Calculated properties

crystal	system	functional	remark	smallest bond length d(Mo–Mo) [Å]	longest Mo–Mo bond length [Å]	substrate–adsorbate bond distance d(Mo–O) [Å]	substrate–adsorbate bond distance d(Mo–Cl) [Å]
pristine molybdenum (110) substrate	surface Mo atom (bonded to 10 Mo, and to O and Cl of the adsorbate; 0.2 Å above the adsorbate-free surface's top heavy atom) beside intact adsorbed MoO2Cl2, areal coverage of 0.89 per square nanometer	r²SCAN+rVV10	partly dissociated, with a bond stretched by over 18%; at best metastable, as a reacted form is lower	2.67	3.22	2.19	2.52